{"compound": "Si4AsN3O2", "space_group": "P1", "method": "DFT (PBEsol)", "volume [Å³ per atom]": 13.5}
{"compound": "weberite Ca₂O₇Sb₂", "method": "M06-2X", "calculated widest gap near the Fermi level [eV]": 7.254, "calculated gap between filled and empty levels [eV]": 7.254, "experiment": "band gap 4.02 eV"}
{"compound": "CuLa₄Zn", "space_group": "No. 123", "system": "(110)-oriented surface, 10.5 Å thick", "method": "HSE12", "calculated band gap [eV]": 0.00}
{"compound": "ordered In₀.₅Al₀.₅Cl₃", "system": "point defect Se_Cl in a sheet, substitution level 1/24", "method": "r2SCAN meta-GGA", "remark": "doubtful", "electron affinity [eV]": 6.08}